First-principles data

* Hg₂STe [P1], +2.4% axial strain in the [100] direction: HSE06 calculated band gap 1.32 eV
* Ge₅SSe₄ [I4/m]: HSE06 calculated band gap 0.00 eV
* TaMn2Ga [P4/mmm]: PBEsol+DMFT calculated band gap 0.00 eV
* Y8C2BiAs3 [Amm2]: BEEF-vdW calculated band gap 0.00 eV
* AuCs₄H₃ [Pmm2]: TPSSh calculated band gap 2.55 eV
* MoO₁₂W₃ [Pmm2], under 12 GPa pressure: PBEsol calculated band gap 0.35 eV
* BaF₆Pb [R-3]: LDA (VWN) calculated band gap 3.18 eV
* InPd₄ [Imma], using the Au₄In cell parameters: r2SCAN+rVV10 calculated band gap 0.00 eV